Computed values

formula & symmetry & case & theory & remark & electron effective mass [m_e] \\
\hline
LiS & P6$_{3}$/mmc, no. 194 & biaxially strained by +1.5% in the (0001) plane & DFT-r2SCAN & - & 0.58 \\
Mg3Hg2S4Se & I-4m2 & - & DFT-r2SCAN & - & 0.20 \\
C14H16N2S6 & P-1 & at 4 GPa & rSCAN & - & 1.37 \\
ordered Sn$_{0.1}$Ge$_{0.1}$Si$_{0.8}$ & Imm2, no. 44 & - & mBJ & - & 0.30 \\
Pb4Sn4SeTe7 & R3m & - & DFT-r2SCAN & doubtful & 0.14 \\
VNb$_{2}$TaO$_{10}$ & Cm, no. 8 & at a pressure of 4 GPa & DFT-PBEsol & - & 0.64 \\
Ga$_{5}$In$_{2}$N$_{7}$ & R3m, no. 160 & - & DFT (LDA) & - & 0.09 \\
C$_{10}$H$_{7}$As$_{3}$ & P$\bar{1}$, no. 2 & - & rVV10 & doubtful & 0.86 \\
MgZn3Se4 & P-4m2 & - & BLYP & - & 0.12 \\
BaCaMg4P4 & Cmme & - & DFT-r2SCAN & - & 0.31 \\
C$_{4}$H$_{9}$Cl$_{2}$F$_{3}$O$_{3}$PSeSb & P2$_{1}$/c, no. 14 & - & MS-PBEl & - & 2.32 \\
NiKO$_{6}$I & P312, no. 149 & [0001] axis strained uniaxially by +2.4% & mTASK & doubtful & 3.72 \\